First-principles data

diamond cubic silicon, F_i–Zn_Si center, net spin 1 μB at charge 0 and 0 μB at charge -1; HSE; mass-weighted structural difference ΔQ = (Σ mi ΔR_i²)^½ between charge states 0 and -1: 1.73 amu^½ Å; largest atomic displacement between the 0 and -1 charge states: 0.18 angstrom
zinc blende ZnSe, H_i, net spin 0 μB at charge +1 and 1 μB at charge 0; DD-r²SCAN (remark: one charge is never the lowest (negative U)); mass-weighted structural difference ΔQ = (Σ mi ΔR_i²)^½ between charge states +1 and 0: 8.18 amu^½ Å; largest atomic displacement between the +1 and 0 charge states: 2.38 angstrom
bixbyite In2O3 [Ia-3], N on O's site next to a vacancy of O, net spin 1 μB at charge +2 and 0 μB at charge +1, in a metastable form at charge +1; HSE (remark: one charge is never the lowest (negative U)); mass-weighted structural difference ΔQ = (Σ mi ΔR_i²)^½ between charge states +2 and +1: 3.33 amu^½ Å; largest atomic displacement between the +2 and +1 charge states: 0.36 angstrom
wurtzite GaN [P63mc], interstitial F next to interstitial H, net spin 1 μB at charge +1 and 0 μB at charge 0, in a metastable form at charge 0; HSE (remark: the same atoms are lower as another defect); mass-weighted structural difference ΔQ = (Σ mi ΔR_i²)^½ between charge states +1 and 0: 5.24 amu^½ Å; largest atomic displacement between the +1 and 0 charge states: 0.57 angstrom
HZO (HfZrO4) [Pc], Al_Zr, net spin 2 μB at charge +1 and 1 μB at charge 0; DD-r²SCAN (remark: the same atoms are lower as another defect); mass-weighted structural difference ΔQ = (Σ mi ΔR_i²)^½ between charge states +1 and 0: 3.25 amu^½ Å; largest atomic displacement between the +1 and 0 charge states: 0.17 angstrom
Al-site Mg near the a-Al2O3/a-InGa3Zn2O8 interface, 0.0 Å into the amorphous InGa3Zn2O8 from interface 1, at a site bonded to 5 O; HSE (remark: one site in one model; the glass itself may hold the carrier; involves a charge at which the stack's own anions bond to each other; this method missed its lab check; includes rebonding); mass-weighted atomic displacement on charge capture or emission, ΔQ (+1/-1): 9.6 amu^½ Å
a Si vacancy near the interface of Si4O5N2 on Si(001), 0.6 Å into the Si from interface 2, at a site bonded to 2 O + 2 Si; HSE (remark: one site in one model; one charge is only metastable; includes a wider rearrangement of the stack; its rebonding leaves an atom further out short of a bond; this method missed its lab check; includes rebonding); mass-weighted atomic displacement on charge capture or emission, ΔQ (+2/0): 21.0 amu^½ Å
rutile tin dioxide [P42/mnm], Os_Sn, net spin 2 μB at charge +2 and 3 μB at charge +1, in a metastable form at charge +2; HSE; mass-weighted structural difference ΔQ = (Σ mi ΔR_i²)^½ between charge states +2 and +1: 1.60 amu^½ Å; largest atomic displacement between the +2 and +1 charge states: 0.09 angstrom
4H-silicon carbide, Sc_Si–P_C center, on the quasi-cubic site of C and the quasi-cubic site of Si, net spin 1 μB at charge +1 and 0 μB at charge 0; r²SCAN; mass-weighted structural difference ΔQ = (Σ mi ΔR_i²)^½ between charge states +1 and 0: 0.77 amu^½ Å; largest atomic displacement between the +1 and 0 charge states: 0.09 angstrom
hexagonal La2O3 [P-3m1], Ni on La's site, net spin 4 μB at charge +1 and 3 μB at charge 0; HSE (remark: the same atoms are lower as another defect); mass-weighted structural difference ΔQ = (Σ mi ΔR_i²)^½ between charge states +1 and 0: 3.62 amu^½ Å; largest atomic displacement between the +1 and 0 charge states: 0.25 angstrom
cubic diamond (carbon), Ir_C, net spin 0 μB at charge +1 and 1 μB at charge 0; DD-r²SCAN; mass-weighted structural difference ΔQ = (Σ mi ΔR_i²)^½ between charge states +1 and 0: 1.75 amu^½ Å; largest atomic displacement between the +1 and 0 charge states: 0.13 angstrom
beta-silicon nitride, H_i–V_N center, on the N site with 3 Si neighbours at a mean 1.73 Å, net spin 0 μB at charge 0 and 1 μB at charge -1, in a metastable form at charge -1; HSE (remark: one charge is never the lowest (negative U)); mass-weighted structural difference ΔQ = (Σ mi ΔR_i²)^½ between charge states 0 and -1: 1.76 amu^½ Å; largest atomic displacement between the 0 and -1 charge states: 0.22 angstrom
an O vacancy near the interface of SiO2 on Si(111), 2.2 Å into the amorphous SiO2 from interface 2, at a site bonded to 2 Si; HSE (remark: one site in one model; one charge is only metastable; its rebonding leaves an atom further out short of a bond; this method missed its lab check; includes rebonding); mass-weighted atomic displacement on charge capture or emission, ΔQ (+2/0): 17.2 amu^½ Å
corundum (alumina), H_i–Mg_Al center, net spin 0 μB at charge 0 and 1 μB at charge -1, in a metastable form at charge 0; HISS (remark: one charge is never the lowest (negative U)); mass-weighted structural difference ΔQ = (Σ mi ΔR_i²)^½ between charge states 0 and -1: 2.23 amu^½ Å; largest atomic displacement between the 0 and -1 charge states: 1.03 angstrom
oxygen interstitial near the heterointerface of an amorphous HfO2 film on amorphous In2O3, 0.0 Å into the amorphous HfO2 from interface 1, bonded to 1 Hf + 2 O at charge +2, bonded to 2 Hf + 1 In at charge -2; HSE (remark: one site in one model; one charge is only metastable; not converged with the cell's size; this method missed its lab check; includes rebonding); mass-weighted atomic displacement on charge capture or emission, ΔQ (0/-1): 19.4 amu^½ Å
monoclinic gallium oxide, Cd_Ga, on the Ga site with 6 O neighbours at a mean 2.00 Å, net spin 2 μB at charge +1 and 1 μB at charge 0; r²SCAN; mass-weighted structural difference ΔQ = (Σ mi ΔR_i²)^½ between charge states +1 and 0: 1.24 amu^½ Å; largest atomic displacement between the +1 and 0 charge states: 0.09 angstrom
O vacancy near the interface of SiO2 on polar Al0.25Ga0.75N surfaces, 1.4 Å into the amorphous SiO2 from interface 1, the metal face, (0001), of Al0.25Ga0.75N against SiO2, at a site bonded to 1 Ga + 2 Si; HSE (remark: one site in one model; includes a wider rearrangement of the stack; not converged with the cell's size; this method missed its lab check; includes rebonding); mass-weighted atomic displacement on charge capture or emission, ΔQ (+2/0): 16.0 amu^½ Å
zinc blende gallium arsenide [F-43m], H_i–Ga_As center, net spin 0 μB at charge +1 and 1 μB at charge 0; HISS (remark: the spin is unsure); mass-weighted structural difference ΔQ = (Σ mi ΔR_i²)^½ between charge states +1 and 0: 4.30 amu^½ Å; largest atomic displacement between the +1 and 0 charge states: 0.34 angstrom
C_Si near the nitrided SiO2/4H-SiC(11-20) interface, 2.3 Å into the 4H-SiC from interface 1, at a site bonded to 3 C + 1 N; HSE (remark: one site in one model; one charge is only metastable; this method missed its lab check; includes rebonding); mass-weighted atomic displacement on charge capture or emission, ΔQ (0/-2): 5.5 amu^½ Å
wurtzite aluminum nitride [P63mc], Au_Al, net spin 2 μB at charge 0 and 1 μB at charge -1; r²SCAN; mass-weighted structural difference ΔQ = (Σ mi ΔR_i²)^½ between charge states 0 and -1: 1.78 amu^½ Å; largest atomic displacement between the 0 and -1 charge states: 0.11 angstrom
cubic Y2O3 [Ia-3], Sb on Y's site, on the Y site with 6 O neighbours at a mean 2.28 Å, net spin 0 μB at charge 0 and 1 μB at charge -1, in a metastable form at charge -1; HISS (remark: one charge is never the lowest (negative U)); mass-weighted structural difference ΔQ = (Σ mi ΔR_i²)^½ between charge states 0 and -1: 6.32 amu^½ Å; largest atomic displacement between the 0 and -1 charge states: 0.51 angstrom
Si2N2O [Cmc21], Ti on Si's site, net spin 1 μB at charge -1 and 2 μB at charge -2; HISS (remark: one charge is never the lowest (negative U)); mass-weighted structural difference ΔQ = (Σ mi ΔR_i²)^½ between charge states -1 and -2: 1.68 amu^½ Å; largest atomic displacement between the -1 and -2 charge states: 0.24 angstrom
monoclinic zirconia [P21/c], Se_O, on the O site with 3 Zr neighbours at a mean 2.09 Å, net spin 0 μB at charge +4 and 1 μB at charge +3, in a metastable form at charge +4; HSE (remark: it has rearranged away from the named sites; one charge is never the lowest (negative U)); mass-weighted structural difference ΔQ = (Σ mi ΔR_i²)^½ between charge states +4 and +3: 4.51 amu^½ Å; largest atomic displacement between the +4 and +3 charge states: 0.45 angstrom
InGaZnO4 [P2/m], Si on Ga's site next to a vacancy of Ga, with its cations ordered, net spin 1 μB at charge +1 and 0 μB at charge 0; r²SCAN (remark: one charge is never the lowest (negative U); the spin is unsure); mass-weighted structural difference ΔQ = (Σ mi ΔR_i²)^½ between charge states +1 and 0: 4.89 amu^½ Å; largest atomic displacement between the +1 and 0 charge states: 0.42 angstrom